Simulation summary

Formula & System & Theory & Remark & ¹⁷O quadrupolar coupling constant C_Q [MHz] & Asymmetry η_Q of the quadrupole coupling tensor \\
\hline
amorphous form of InGaZnO4 & O atom (neighbours In at 2.16 Å (which has 4 O), Zn at 2.16 Å (5 O), In at 2.17 Å (5 O), In at 2.37 Å (6 O); 2.69 Å from the defect) at an O vacancy holding one H (charge +1; as H on metal; the missing O was bonded to 3 In and 1 Zn; nearest metals Zn at 1.9 Å, In at 2.0 Å, In at 2.4 Å, In at 2.4 Å and Ga at 3.5 Å) & HSE06 on r²SCAN geometries & such values missed their lab check; a learned potential made the glass; the sign means little, as η is near 1 & 3.49 & 0.89 \\